Calculated properties

According to GGA-PBEsol, MgZrRh2 [Fm-3m] has a shear modulus of 69 GPa and a Young's modulus of 182 GPa.
At the r2SCAN+U level, Mg3MnO4 [Pm-3m] shows a largest atomic moment of 4.15 μB, a magnetisation of 0.00 T and a lead of parallel spins over the best other order of -79 meV per magnetic atom.
According to r2SCAN meta-GGA, the Nb6O(100) surface [Pmma] has a work function of 3.36 eV.
At the r2SCAN meta-GGA level, RuPt [R-3m] shows a density of 17.03 g/cm³, an energy above competing phases of 30 meV/atom, a cohesive energy of 6.00 eV/atom and a states at Fermi level of 1.28 per eV per atom.